First-principles data

hexagonal Sr5P3O12F (P6_3/m, no. 176), vacancy-mediated strontium self-diffusion, ion charge: 2, path: the easiest; HSE06 on a learned potential's paths; migration energy barrier: 1.70 eV